PbRbI2Br (P4/mmm), at a pressure of 1 GPa / PBEsol / V/N 44 Å³ per atom
Ni2Pt (Immm) / rSCAN / calculated energy gap 0.0 eV
V2InTlO6 (R-3), ordered R-3 structure with 100% unlike-atom pairs / PBE0 (remark: doubtful: it includes the strain energy of another functional's geometry) / energy per atom referenced to the R3 atomic arrangement 11.82 meV/atom
Pd2Pt2GeSi3 (Pm), (001) in-plane biaxial strain of -3% / PBEsol / average DOS within approximately ±0.2 eV of the Fermi level 0.282 states/eV per atom
Mo4S4SeTe3 (P3m1), +1.5% shear strain between [11-20] and [1-100] / PBE+D3(BJ) / average nearest-neighbor distance 2.515 angstrom / shortest center-to-vertex distance in the Se coordination polyhedron 2.531 angstrom / d_max from Se to its first coordination shell 2.542 angstrom
Pt2SrBaO6 (P-6m2), at a pressure of 2.5 GPa / r2SCAN / a-axis lattice constant 5.508 angstrom / cell parameter along the c axis 5.475 angstrom / mass density 8.210 g/cm3 / average nearest-neighbor distance 2.177 angstrom / shortest center-to-vertex distance in the Sr coordination polyhedron 2.755 angstrom / d_max from Sr to its first coordination shell 2.755 angstrom
InAl3Sb2As2 (Amm2) / MACE-MPA-0 (machine-learned potential) / θD^el 262.4 K
lautite (CuAsS), (001) in-plane biaxial strain of +0.75% / MACE-MPA-0 (machine-learned potential) / total energy per atom referenced to zero strain 0.421 meV/atom / mean biaxial stress (tension positive) 0.443 GPa